| Crystal | Case | Functional | Remark | Transition level below conduction band (0/-1) [eV] | Transition level above valence band (0/-1) [eV] |
|---|---|---|---|---|---|
| nitrogen-on-oxygen substitutional defect in InGaZnO₄ (amorphous) | four-coordinate oxygen site, bonds of 2.06, 2.21 and 2.24 Å to In and 2.16 Å to Zn before the defect is introduced | r2SCAN | a learned potential made the glass; not checked against measurements, and a related check on crystals missed; a single hole may be bound too weakly; one site in one model; includes a lasting rearrangement of the glass | 0.75 | 0.70 |